bare Ru(10-10), tetrakis(dimethylamido)hafnium adsorbed on a full inhibitor layer of aniline (bound by aniline → C6H6N* + ½ H2; 3.3 per nm²), 0.92 nm² cell by r2SCAN+rVV10 (remark: crowded by its periodic images; r2SCAN+rVV10's magnetism here may be an artefact) => shortest H–C distance between the molecule and an inhibitor (H in the molecule, C in the inhibitor) 2.57 Å, z-position of the precursor Hf relative to the top heavy atom of the undisturbed layer 1.7 Å, sum of the Bader net atomic charges over the adsorbed molecule -0.01 e
TiN(100) (clean surface), bis(ethylcyclopentadienyl)ruthenium adsorbed on a full inhibitor layer of imidazole (bound by imidazole → C3H3N2* + ½ H2; 3.9 per nm²), 1.78 nm² cell by r2SCAN+rVV10 => shortest H–C distance between the molecule and an inhibitor (H in the molecule, C in the inhibitor) 2.52 Å, z-position of the precursor Ru relative to the top heavy atom of the undisturbed layer 2.1 Å, sum of the Bader net atomic charges over the adsorbed molecule 0.19 e
bare W(110), pentakis(dimethylamido)tantalum adsorbed on a full inhibitor layer of aniline (bound by aniline → C6H6N* + ½ H2; 2.7 per nm²), 1.48 nm² cell by r2SCAN+rVV10 => shortest H–C distance between the molecule and an inhibitor (H in the molecule, C in the inhibitor) 2.64 Å, z-position of the precursor Ta relative to the top heavy atom of the undisturbed layer 1.9 Å, sum of the Bader net atomic charges over the adsorbed molecule -0.01 e